{"compound": "TiCuAl4 intermetallic", "space_group": "P4/nmm, No. 129", "method": "DFT-PBE", "volume [Å³/atom]": 18}
{"compound": "RuCoPdNiSi8", "space_group": "Cm, No. 8", "method": "MACE-MPA-0 (machine-learned potential)", "remark": "doubtful: the cell and its end members may not have kept one structure", "energy of mixing from RuCo2NiSi8 and RuPd2NiSi8 in the Cm structure [meV/atom]": -0.406}